We ran r2SCAN on HSE06 geometries on F on O's site next to O on N's site in Si2N2O (Cmc21) (charge +1, spin 1/2, about C1 symmetry, nucleus: N with 3 Si at 1.70 to 1.74 Å, 3.16 Å from the atom with the most spin) (remark: this charge is never the stable one; in a test radical the isotropic part was over 25% off the all-electron value) and found that its ¹⁴N Fermi contact hyperfine constant is 2.36 MHz and its axial part b of the ¹⁴N hyperfine interaction (A∥ = a_iso + 2b) is 0.48 MHz.
When Be on Ga's site next to Fe on Ga's site in wurtzite GaN (P63mc) (charge 0, spin 3, about C1 symmetry, nucleus: N with 3 Ga at 1.94 Å, 3.83 Å from the atom with the most spin) is calculated with r2SCAN on HSE06 geometries (remark: a state with opposed spins is lower; not HSE06's ground state; in a test radical the isotropic part was over 25% off the all-electron value), the ¹⁴N Fermi contact hyperfine constant is 8.69 MHz and the axial part b of the ¹⁴N hyperfine interaction (A∥ = a_iso + 2b) is 5.81 MHz.